Calculated properties

Calculations on cubic Ag2Te (silver telluride) (I4_132) (ion: Ag, by: vacancy, directions: 1) with r²SCAN+rVV10 (on a learned potential's structures, which DFT didn't relax again where its forces were small, with any size correction from that potential's own relaxations) yield a migration barrier for Ag by vacancies along the easiest path of 0.07 eV.
With r²SCAN, we obtain for orthorhombic Ta4Ni2Pt3 (Cmmm) a shear modulus of 108 GPa and a Young's modulus of 286 GPa.
With r²SCAN+rVV10, we obtain for monoclinic Na6HfSn2S9 (C2/m) a computed band gap of 2.05 eV.
With r²SCAN+rVV10, we obtain for triclinic W7Se22 (P1) a volume of 24.9 Å³ per atom.
With HSE, we obtain for TiSn7O16 (Fmmm) a volume of 11.8 Å³ per atom.
Calculations on rhombohedral NiHf(BO3)2 (R-3) with r²SCANh yield a computed band gap of 4.98 eV.
Calculations on the (10-10) surface plane of 4H polytype of indium arsenide with r²SCAN+rVV10 yield a surface energy of 0.75 J/m². As measured, InAs (F-43m) has a surface energy of 0.43 J/m² (single crystal, (110) face, indentation).
Calculations on hexagonal Zr4PtC3 (P6_3/mmc) (rich: C) with r²SCAN yield a surface energy of the lowest termination of the easiest face at the C-rich limit of 1.67 J/m² and a work function of the lowest termination of the easiest face at the C-rich limit of 4.07 eV.
With r²SCAN, we obtain for orthorhombic Sm2GeSb (Cmcm) a density of 7.33 g/cm³, an energy above competing phases of 65 meV/atom and a states at Fermi level of 0.38 per eV per atom.
Calculations on the (001) surface plane of tetragonal BaScGe (P4/nmm) with r²SCAN yield a work function of 2.35 eV.
Calculations on orthorhombic BiInF8 (Cmmm) with HSE06+D3 yield a computed least direct gap of 3.31 eV, a computed band gap with spin-orbit coupling of 3.12 eV, a density of 5.57 g/cm³ and an energy above competing phases of 69 meV/atom.
With r²SCAN+rVV10, we obtain for tetragonal KNaBa5Sc4Sn4 (I4mm) (remark: the magnetic order is undecided) a net moment of 0.22 μB per atom.
Calculations on orthorhombic Y4N2Te3 (Pnnm) (temperature: 300) with Boltzmann equation in r²SCAN yield a mean lattice thermal conductivity at 300 K by the Boltzmann equation in r2SCAN of 2.59 W/(m K), a lattice thermal conductivity in its worst direction at 300 K by the Boltzmann equation in r2SCAN of 1.99 W/(m K), a ratio of the best direction's lattice thermal conductivity to the worst's at 300 K by the Boltzmann equation in r2SCAN of 1.89, a mean width of the phonons, as a share of their frequency, at 300 K by the Boltzmann equation in r2SCAN of 2.00 % and a share of the lattice thermal conductivity that is tunnelling between modes at 300 K by the Boltzmann equation in r2SCAN of 6.00 %.
Calculations on Nb3TeS3 (P63/m) with r²SCAN+rVV10 yield a density of 5.38 g/cm³, an energy above competing phases of 141 meV/atom, a cohesive energy of 5.57 eV/atom and a states at Fermi level of 0.33 per eV per atom.
With r²SCAN, we obtain for the (11-2) surface plane of monoclinic K2InGaSeS3 (C2/c) a surface energy of 0.38 J/m².
With r²SCAN+U, we obtain for tetragonal MgZnMnO4 (P4_122) a net moment of 0.00 μB per atom.
Calculations on trigonal CsSn3Se6 (P-31m) with r²SCAN+rVV10 yield a bulk modulus of 23 GPa.
With r²SCAN, we obtain for the (10-11) surface of InHf3N2 (P63/mmc) a surface energy of 1.75 J/m².
Calculations on tetragonal Pd7Se6 (P4/mmm) with r²SCAN yield a volume of 19.0 Å³ per atom.
With r²SCAN, we obtain for Zn2Al2S5 (P21) a density of 3.06 g/cm³, an energy above competing phases of 15 meV/atom and a cohesive energy of 3.91 eV/atom.
Calculations on LiCa3YMg3SeS7 (Cm) with DD-r²SCANH with spin-orbit coupling yield a computed band gap of 3.93 eV.
Calculations on the (001) surface plane of orthorhombic AcNi2As2 (Pnma) (spin-restricted) with GGA-PBEsol yield a work function of 3.25 eV.
With r²SCAN, we obtain for Ta2B2Bi (Pmmn) a volume of 15.5 Å³ per atom.
With r²SCAN, we obtain for the (210) surface plane of orthorhombic MgRh3Ge2 (Pnma) a surface energy of 1.30 J/m².